First-principles data

RPBE//r2SCAN+rVV10 gives the etch step (*O)3SiF + HCl(g) → (*O)2SiClF + *OH (HCl breaking the Si-O back bond; once the site has reacted with 1 HF) on dehydroxylated α-quartz SiO$_2$(0001) with siloxane bridges (cell area 1.44 nm²) (remark: r2SCAN+rVV10 missed its lab check on barriers) an activation barrier (from the adsorbed state) of 1.44 eV, a transition-state energy (relative to the separated reactants) of 1.49 eV, a reverse barrier of 0.41 eV and an overall barrier (largest rise from any state to a later one) of 1.49 eV.
RPBE gives Mg2 cluster on Mo(110) (most favorable adsorption geometry found, cluster unreacted with the surface) (remark: the same calculation in r2SCAN+rVV10 missed its lab check) a binding energy per atom against isolated adatoms (positive if bound) of 0.05 eV, an energy to detach one atom as an isolated adatom of 0.09 eV, an energy per atom relative to the bulk metal of -0.41 eV and a binding energy per atom against free atoms (positive if bound) of 1.74 eV.
PBEsol on r2SCAN geometries predicts that the recoil ejection of HfCl2 from the surface of a-HfO$_2$ with 6.7 OH per nm², modified by swapping OH for Cl at 3.3 per nm² (outward-normal kick to the whole HfCl$_2$ group incl. shared ligands, 5 Hf-O and 2 Cl-Hf bonds to the surface, Hf 3.39 Å below the highest atom, 1.19 nm² cell, 0 K) (remark: not checked against measurements; a learned potential made the glass) has a frozen-atom removal energy (to take neutral HfCl2 far away with every atom frozen) of 20.20 eV.
DFT (PBEsol) gives rhodium impurity at the CSL Σ5 (310)[001] symmetric tilt boundary in fcc copper (solute coverage of one atom per 0.81 nm²) (remark: the same calculation in r2SCAN missed its lab check) a segregation energy from a substitutional site in bulk Cu (negative if bound) (most stable site) of -0.26 eV.